Computed values

harmonic transition-state theory on r2SCAN+rVV10//rev-vdW-DF2 gives the reaction cyclo[CCHCHCHCHCH]* → cyclo[CCCHCHCHCH]* + H* on Ir(211) (remark: the same calculation in rev-vdW-DF2 missed its lab check on barriers) a log10 of the forward rate constant in s⁻¹ (200 °C) of 3.3, a log10 of the forward rate constant in s⁻¹ (300 °C) of 5.1, a log10 of the forward rate constant in s⁻¹ (400 °C) of 6.3 and a log10 of the backward rate constant in s⁻¹ (300 °C, per site at unit coverages) of 4.4.